{"formula": "iron mononitride (FeN)", "sg": "F-43m, #216", "xc": "r2SCAN meta-GGA", "D_calc [g/cc]": 5.30, "E_hull (compound itself excluded from the hull) [meV per atom]": -106, "E_coh [eV per atom]": 4.88}